Simulation summary

crystal & symmetry & case & theory & formation energy (E$_F$ = E$_g$/2) [eV] \\
\hline
anatase TiO2 & I41/amd & Ce on Ti's site, in the growth that favours it most & r2SCAN with HSE06 band edges & 1.95 \\
LiBaAs & P-6m2 & Se on As's site, in the growth that favours it most & r2SCAN+rVV10 with HSE06 band edges & -0.08 \\